First-principles data

According to ωB97M-V//r2SCAN+rVV10, the reaction O-H* + MoO2Cl2 → O-MoO2Cl* + HCl at a full inhibitor layer of bis(dimethylamino)dimethylsilane (bound by SiMe2(NMe2)2 + 2 H* → SiC4H13N* + C2H7N; 2.0 per nm²), less one molecule per cell, on amorphous WO3 with 4.1 × 10¹⁴ OH/cm² (model of W native oxide) (A = 1.46 nm² per cell) (remark: not checked against measurements; one patch of a glass that a learned potential made) has a reaction energy from the separated reactants to the adsorbed products of -0.98 eV and a reaction energy from the separated reactants to the separated products of -0.54 eV.
At the optB88-vdW//rev-vdW-DF2 level, the reaction Al(C2H5)(hfac)* → Al(hfac)* + C2H5* on Al-terminated θ-CuAl2(001) (hfac: hexafluoroacetylacetonate) (remark: this method puts whole depositions too far uphill) shows a reaction energy with each species adsorbed separately of 0.91 eV.
According to RPBE//rev-vdW-DF2, SiFCH3(a) → CH3(a) + SiF(a) at the Si-terminated WSi2(112) surface, tetragonal polymorph (remark: not checked against measurements; the surface itself rearranges) has a reaction energy with each species adsorbed separately of -0.14 eV.
At the optB88-vdW//rev-vdW-DF2 level, the loss of one H atom from adsorbed C2H5 to the Si/Ti-terminated Ti5Si3(0001) surface, leaving C2H4* and H* (remark: not checked against measurements; the program warned about an electronic state) shows a reaction energy with each species adsorbed separately of -0.70 eV.
At the r2SCAN+rVV10 level, the reaction [C4H8O]H* + Hf(NMe2)4 → [C4H8O]Hf(NMe2)3* + HNMe2 (Hf(NMe2)4 = tetrakis(dimethylamido)hafnium) at a full inhibitor layer of butanal (bound by butanal + H* → C4H9O*; 3.0 per nm²) on hydroxylated monoclinic ZrO2(-111) with 4.5 bridging OH nm⁻² (A = 1.33 nm² per cell) (remark: not checked against measurements) shows a reaction energy from the separated reactants to the adsorbed products of -1.18 eV and a reaction energy from the separated reactants to the separated products of -0.44 eV.
According to rev-vdW-DF2, the elementary step C2H5* + * → C2H4* + H* on Al3Ta(110) with Al termination (remark: not checked against measurements) has a reaction energy with each species adsorbed separately of 0.79 eV.
At the RPBE//r2SCAN+rVV10 level, the reaction Mg(C5H5)2(g) + H* → MgC5H5* + C5H6(g) (exchange with a surface group; the molecule's C atom bonds to the surface group's H atom, and the rest of the molecule stays on the surface) at a surface Al atom on H-precovered AlN(0001) (0.75 ML H coverage, 1.00 nm² surface cell) (remark: not checked against measurements; other bonds change too; the product isn't quite the equation's) shows a reaction energy from separated reactants to separated products of 1.04 eV and an energy required to desorb the gaseous product of 2.00 eV.
At the rev-vdW-DF2 level, the transfer of SiCl2 from adsorbed cyclo[CH(SiCl2)CHCHCHCH] to the Si-terminated TiSi(210) surface (axes b < c < a) to leave adsorbed cyclopentadienyl (remark: not checked against measurements) shows a reaction energy with each species adsorbed separately of -0.32 eV.